{"formula": "α-cristobalite SiO2(101) with 4.9 single silanols per nm²", "case": "reaction O-HfBr3* + H2O + H2O → O-HfBr2(OH)* + HBr + H2O (co-reactant's ligand exchange; following O-H* + HfBr4 → O-HfBr3* + HBr; the grafted Hf is bonded to one O and one OH of the surface), 1.63 nm² cell", "xc": "r²SCAN+rVV10", "remark": "the saddle covers only part of the step", "R(H-O) in the transition-state geometry, new bond [Å]": 1.08, "R(H-Br) in the transition-state geometry, new bond [Å]": 1.91, "R(Hf-O) in the transition-state geometry, new bond [Å]": 2.03, "transition-state interatomic distance of the O–H bond broken in the reaction, smaller of two values [Å]": 1.07, "R(O-H) in the transition-state geometry, longer of the two bonds broken [Å]": 1.37, "TS bond length of the Hf–Br bond that is cleaved [Å]": 4.11}
{"formula": "amorphous Al₂O₃ with 7.2×10¹⁴ OH/cm²", "case": "reaction OH* + Hthd → thd* + H2O (Hthd = 2,2,6,6-tetramethyl-3,5-heptanedione (enol)), 2.22 nm² cell", "xc": "r²SCAN+rVV10", "remark": "one patch of a glass that a learned potential made; the slab has a lower form", "H–O separation at the saddle point for the bond that forms [Å]": 1.00, "Al–O separation at the saddle point for the bond that forms [Å]": 2.38, "dTS(O–H) of the bond cleaved in the reaction [Å]": 1.64, "dTS(Al–O) of the bond cleaved in the reaction [Å]": 1.91, "lower bound on ν_imag of the transition state [cm⁻¹]": 139, "ΔE_ZPE of the transition state with respect to the isolated reactants [eV]": 0.09}